Crystal	Space group	System	Theory	Result
Cu1 O10 P2 Ti2	P21/c	-	r2SCAN+U	r2SCAN+U BTE phonon MFP at 50% thermal conductivity accumulation at 300 K 10.0 nm; r2SCAN+U BTE 4ph share of heat-carrying phonon scattering at T = 300 K 19.3 %
As2 Se1 Te2	R-3m	temperature: 900, bands: hse06, carriers: holes, doping: 19	phonons at Γ and the response to a field (r2SCAN+D4)	DC dielectric constant specified in the AMSET settings 223.7; polar phonon effective energy ħω_eff 22 meV